DFT results

Within PBEsol, FrAgSnCl4F2 in C2 is found to have a mean electronic relative permittivity of 2.708 and a long-wavelength refractive index (mean over directions) of 1.646.
Within PBEsol, HfZrSiGeO8 in I-4m2 is found to have a mean electronic relative permittivity of 4.233, a long-wavelength refractive index (mean over directions) of 2.057 and a birefringence (extraordinary less ordinary index) of 0.084.
MgTiIrGa in F-43m was studied in LDA (remark: doubtful), where its mean electronic relative permittivity equals 22.15 and its long-wavelength refractive index (mean over directions) equals 4.706.
Within LDA, Rb2CaBr4 in C2/m is found to have a mean electronic relative permittivity of 2.922, a long-wavelength refractive index (mean over directions) of 1.709 and a lowest optical phonon at the zone centre (negative if imaginary) of 53.22 cm⁻¹.